Simulation summary

1. Pb₂Sn₂Se₂STe [#47]: r²SCAN+rVV10 (remark: doubtful: the cell and its end members may not have kept one structure) mixing energy relative to Pb₂Sn₂Se₃Te and Pb₂Sn₂S₃Te in the Pmmm structure 1.291 meV/atom
2. BeZnTe2 [I-42d]: PET-OMat-S+D3(BJ) (machine-learned potential) Hill-averaged shear modulus GH 30.79 GPa, Hill Young's modulus EH 77.72 GPa, relative energy E_rel (reference: P4̄m2 structure) -14.91 meV/atom, ν (Hill average) 0.262, polycrystalline longitudinal sound velocity 4.157 km s⁻¹, transverse wave speed cT in a polycrystalline solid 2.360 km s⁻¹
3. CoPtCu [#129]: PBEsol+SOC magnetic moment per atom 0.65 μB per atom
4. Al₄N₃As [#25]: HSE06 computed band gap 0.00 eV
5. TiZrTa₂Ge₂ [#107]: PET-MAD-S 1.6 (machine-learned potential) (remark: without LO-TO splitting) highest phonon wavenumber at q = 0 (without LO–TO splitting) 252 cm^-1
6. Ti2PtAuIn2 [P-6m2]: rSCAN N(E) within ~0.2 eV of EF 0.762 states/eV per atom
7. NbRuIrCo [Pmmm], -0.8% biaxial strain in the (001) plane: HSE06 computed band gap 0.00 eV
8. Rb₃KSe₂ [#115]: r2SCAN direction-averaged hole mass mh (harmonic mean) 2.660 m_0
9. Nb₂WAl [#225]: r2SCAN D_calc 9.761 g cm⁻³, mean nearest-neighbour (NN) spacing 2.798 angstrom, lattice parameter a 6.463 angstrom, mean distance between the niobium site and the 8 closest atoms 2.798 angstrom
10. TiMoPtNi [Pmmm]: r2SCAN electron-phonon coupling strength λ 0.342, electron mean free path (EMFP) at room temperature 6.665 nm
11. GdHBr₂ [#194]: PBEsol+U+SOC direction-averaged hole mass mh (harmonic mean) 0.845 m_0, largest local spin magnetic moment μ_spin 6.834 μB, max. abs. orbital moment on a single atom 0.007 μB
12. InGa₃Al₃Sb₇ [#160]: r2SCAN computed lowest direct band-gap energy E_dir 0.262 eV